DFT results

At the PBE level, Ba1 Ni1 Sn3 (I4mm) shows a density ρ of 7.00 g/cm^3, an E_compound − E_competing phases of -24 meV/atom, an E_coh per atom of 3.71 eV/atom and a total DOS at the Fermi energy of 0.41 per eV per atom.
At the PBE level, Cl2 Eu9 N2 O6 (R-3m) shows a density ρ of 7.36 g/cm^3, an E_compound − E_competing phases of 20 meV/atom, an E_coh per atom of 4.95 eV/atom and a total DOS at the Fermi energy of 1.07 per eV per atom.
According to r2SCAN, Na3Ba2V2Se8 (P2) has a density ρ of 4.23 g/cm^3 and an E_coh per atom of 3.83 eV/atom.
According to r2SCAN, Cu2 Mg1 O4 Ti1 (P2/m) (without spin polarization) has a density ρ of 4.84 g/cm^3 and an E_coh per atom of 5.38 eV/atom.